Calculated properties

At the r2SCAN level, an In atom (bonded to 5 O and 1 H; to 6 O without the defect; 2.03 Å from the defect) at an O vacancy holding one H (charge +1; as H on metal; the missing O was bonded to 2 In and 1 Ga; nearest metals Ga at 1.9 Å, In at 2.1 Å, In at 2.4 Å, Ga at 3.0 Å and In at 3.1 Å) in amorphous In-Ga oxide (In:Ga = 2:1) (remark: such values missed their lab check, which had only other elements; a learned potential made the glass) shows a ¹¹⁵In NMR quadrupolar coupling parameter C_Q of 182 MHz and an asymmetry parameter η of the electric field gradient tensor of 0.68.

According to LAK on r²SCAN geometries, an In atom (bonded to 5 O; to 6 O without the defect; 2.73 Å from the defect) at interstitial H (charge +1; as a hydroxyl; nearest metals In at 2.6 Å, In at 2.7 Å, In at 2.8 Å, In at 2.9 Å and In at 3.0 Å) in amorphous ternary oxide containing indium and zinc in a mole ratio of 5 to 1 (remark: such values missed their lab check, which had only other elements; a learned potential made the glass) has a ¹¹⁵In NMR quadrupolar coupling parameter C_Q of -165 MHz.

At the r2SCAN level, an In atom (bonded to 5 O; to 6 O without the defect; 2.43 Å from the defect) at an O vacancy holding two H (charge 0; as two H on metals; the missing O was bonded to 4 In; nearest metals In at 1.9 Å, In at 2.1 Å, In at 2.4 Å, In at 2.6 Å and In at 3.4 Å) in amorphous ternary oxide containing indium and zinc in a mole ratio of 2 to 1 (remark: such values missed their lab check, which had only other elements; a learned potential made the glass) shows a ¹¹⁵In NMR quadrupolar coupling parameter C_Q of 262 MHz and an asymmetry parameter η of the electric field gradient tensor of 0.26.

According to r2SCAN, an In atom (bonded to 5 O; 3.12 Å from the defect) at interstitial H (charge -1; as H on metal; nearest metals Zn at 1.9 Å, Ga at 2.0 Å, In at 2.1 Å, In at 3.1 Å and In at 3.1 Å) in a-InGaZnO (In:Ga:Zn = 10:1:1) (remark: such values missed their lab check, which had only other elements; a learned potential made the glass; usually not the lowest form at this charge) has a ¹¹⁵In NMR quadrupolar coupling parameter C_Q of 286 MHz and an asymmetry parameter η of the electric field gradient tensor of 0.55.

According to LAK on r²SCAN geometries, an In atom (neighbours O at 2.07, 2.19, 2.21, 2.24 and 2.31 Å; H at 1.80 Å; nearest metal Ga at 3.07 Å; 1.8 Å from the defect) at interstitial H (charge -1; as H on metal; nearest metals In at 1.8 Å, In at 1.9 Å, In at 2.9 Å, In at 3.2 Å and In at 3.3 Å) in amorphous ternary oxide containing indium and gallium in a mole ratio of 3 to 1 (remark: such values missed their lab check, which had only other elements; a learned potential made the glass; usually not the lowest form at this charge) has a ¹¹⁵In NMR quadrupolar coupling parameter C_Q of 169 MHz and an asymmetry parameter η of the electric field gradient tensor of 0.44.